DFT results

With r²SCAN+rVV10, we obtain for Zr<sub>4</sub>PTe<sub>4</sub> (C2/m, no. 12) an Im ε<sub>inter</sub> at ħω = 0.5 eV of 5.2, an Im ε<sub>inter</sub> at ħω = 0.75 eV of 5.8, an Im ε<sub>inter</sub> at ħω = 1 eV of 8.3, an Im ε<sub>inter</sub> at ħω = 1.25 eV of 12, an Im ε<sub>inter</sub> at ħω = 1.5 eV of 15 and an Im ε<sub>inter</sub> at ħω = 2 eV of 20.
With r²SCAN, we obtain for Sc6RhBi2 (P-62m) an Im ε<sub>inter</sub> at ħω = 0.5 eV of 45, an Im ε<sub>inter</sub> at ħω = 0.75 eV of 33, an Im ε<sub>inter</sub> at ħω = 1 eV of 30, an Im ε<sub>inter</sub> at ħω = 1.25 eV of 26, an Im ε<sub>inter</sub> at ħω = 1.5 eV of 18 and an Im ε<sub>inter</sub> at ħω = 2 eV of 12.
Calculations on BaRh12B6 (R-3m) with r²SCAN yield a reflectivity at 450 nm of 55 %, a reflectivity at 550 nm of 56 %, a reflectivity at 633 nm of 59 % and a reflectivity at 650 nm of 59 %.
Calculations on Ac<sub>4</sub>O<sub>4</sub>Se<sub>3</sub> (Amm2, no. 38) with r²SCAN yield a calculated E<sub>g</sub> (direct) of 1.90 eV and a calculated energy gap including spin-orbit interaction of 1.86 eV.
With r²SCAN, we obtain for PbTiS<sub>3</sub> (Pnma, no. 62) an energy above hull (E<sub>hull</sub>) of 14 meV atom⁻¹, an E<sub>coh</sub> of 4.42 eV atom⁻¹, a crystal density of 5.28 g/cm³ and an E<sub>form</sub> (SOC) of -1.105 eV atom⁻¹. In experiments on PbTiS3 (tetragonal), the density is 5.6 g/cm³ (experimental density).
With r²SCAN+U, we obtain for MgNiGe<sub>2</sub>O<sub>6</sub> (P2<sub>1</sub>/c, no. 14) an energy above hull (E<sub>hull</sub>) of 25 meV atom⁻¹ and a crystal density of 4.81 g/cm³.
With r²SCAN+rVV10 shifted to the HSE06 gap, we obtain for KGdBeSe3 (Cmcm) an absorption threshold for vertical transitions at α = 1 μm⁻¹ of 3.07 eV, a calculated absorption threshold measured from the band-gap energy of 0.18 eV, an absorption threshold for vertical transitions at α = 10 μm⁻¹ of 3.43 eV, a 589 nm absorption coefficient due to k-conserving transitions of 0.00 per μm and a maximum theoretical PV efficiency for a 0.5-micrometer-thick absorber (direct absorption only) of 3.5 %.
With r²SCAN, we obtain for Zr<sub>3</sub>Rh<sub>5</sub> (Cmmm, no. 65) a perceptual lightness L* of 77, an a* of 2, a CIE b* of 0.00 and a C* value in CIELAB color space of 2.